- SiH3(NMe2) adsorbed on α-cristobalite SiO2(101) with 4.9 NH2 per nm², molecularly adsorbed at 0.61 per nm²: r2SCAN+rVV10 (remark: the surface is metastable, as it has a lower form) minimum H-bond length, surface N-H···N (H···acceptor distance) 2.12 Å, largest Δr(Si–N) upon adsorption 0.022 Å